We ran r²SCAN on Bi4ZrSi5O18 (Pm, monoclinic) and found that its volume is 14.2 A^3/atom.
We ran r²SCAN on ZrMnAl (Amm2, orthorhombic) and found that its volume is 17.3 A^3/atom.
We ran r²SCAN on V3CS (Cmcm, orthorhombic) (NM calculation) and found that its volume is 11.2 A^3/atom.
When BaIn4Te7 (Pmn2_1, orthorhombic) is calculated with r2SCAN+rVV10, the volume is 37.2 A^3/atom.